{"formula": "SrPbSn2O6", "sg": "Pmm2", "case": "on the lattice of BaPbSn2O6", "xc": "r2SCAN", "calculated smallest direct gap [eV]": 2.185}
{"formula": "hexagonal diamond elemental silicon", "sg": "P63/mmc", "xc": "GW (G0W0 from PBE)", "calculated smallest direct gap [eV]": 1.607, "experiment": "Si (Fd-3m): smallest direct gap 3.4 eV (298 K, at Γ)"}